compound; space group; system; method; remark; energy relative to the P63/mmc order [meV/atom]
trigonal TaLiO2; P3m1; P3m1-ordered, unlike-pair fraction 25%; SCAN; doubtful: it includes the strain energy of another functional's geometry; 585.9
hexagonal WFeP2; P-6m2; -; HSE; doubtful: it includes the strain energy of another functional's geometry; 98.22
trigonal NbScN2; P-3m1; -; DFT-LDA; doubtful: it includes the strain energy of another functional's geometry; 187.3
trigonal MoMgN2; P3m1; P3m1-ordered, unlike-pair fraction 25%; rSCAN; doubtful: it includes the strain energy of another functional's geometry; 411.0
hexagonal Y2AsSb; P-6m2; -; HSE; doubtful: it includes the strain energy of another functional's geometry; 36.35
VMoP2; P-6m2; -; DFT-LDA; doubtful: it includes the strain energy of another functional's geometry; 39.11
trigonal Sc2GeTe; P-3m1; -; HSE; doubtful: it includes the strain energy of another functional's geometry; 178.0
trigonal MoZnN2; P3m1; -; HISS; doubtful: it includes the strain energy of another functional's geometry; 612.3